Crystal & System & Functional & Result \\
\hline
gaseous PbOCl2⁻ & doublet, anion of: dichlorooxolead & ωB97X-D3(BJ) & Pb partial atomic charge (Hirshfeld) 0.27 e; O partial atomic charge (Hirshfeld) -0.40 e; Hirshfeld atomic charge of each Cl -0.44 e; Hirshfeld spin population on the Pb atom 0.02; Hirshfeld spin population on the O atom 0.95; integrated spin density on each Cl atom (Hirshfeld partitioning) 0.01 \\
gaseous PbS2 & name: lead disulfide & ωB97X-D3(BJ) & Pb partial atomic charge (Hirshfeld) 0.60 e; Hirshfeld atomic charge of each S -0.30 e \\